## a-Si3N4 slab carrying 4.3 F and 4.3 NH per nm² of surface, etch step (*N)2(*NH)SiF + HCl(g) → (*N)(*NH)SiClF + *NH (HCl breaking the Si-N back bond (to *N)), attack on the 1.80 Å bond of the Si with pre-reaction bonds to F (1.59 Å) and N (1.69, 1.80, 1.84 Å), in a cell of 1.16 nm²
transition-state theory on HSE06-D3(BJ)//r2SCAN+rVV10 results
remark: r2SCAN+rVV10 missed its lab check on barriers; its edge-sharing tetrahedra may be unusually reactive; one patch of a glass that a learned potential made; one site of one small amorphous model; the surface is metastable, as it has a lower form
log10 of the elementary-step rate per free surface site in s⁻¹ from the gas at p = 1 Torr and T = 25 °C: -12.3
log10 of the elementary-step rate per free surface site in s⁻¹ from the gas at p = 1 Torr and T = 250 °C: -6.2
log10 of the elementary-step rate per free surface site in s⁻¹ from the gas at p = 1 Torr and T = 600 °C: -3.0
log10 of the rate constant in s⁻¹ for passage from the adsorbed state through the TS at 25 °C: -9.1
log10 of the rate constant in s⁻¹ for passage from the adsorbed state through the TS at 250 °C: -0.3
log10 of the rate constant in s⁻¹ for passage from the adsorbed state through the TS at 600 °C: 4.4